compound & case & functional & remark & result \\
\hline
O transport along the coincidence interface of Cu(111) with Ru(0001) & 13:12 surface unit cells, twist angle 16.1°, in-plane strain in Ru of -2.7% and -2.7% & r²SCAN & this method missed its lab check; an idealized interface; metastable, as the host can rebuild around the defect & energy of the substitutional O above the most stable state of O there 0.32 eV \\
O diffusion along the (11-21)[1-100] symmetric tilt grain boundary in hcp Ti & - & GGA-PBEsol & the same calculation in r2SCAN missed its lab check & energy of the substitutional O above the most stable state of O there 2.15 eV; energy of the interstitial O above the most stable state of O there 0.00 eV \\
diffusion of O along the Σ9 (114)[1-10] symmetric tilt grain boundary of fcc Ir & - & r²SCAN & this method missed its lab check & energy of the substitutional O above the most stable state of O there 0.00 eV; energy of the interstitial O above the most stable state of O there 0.24 eV \\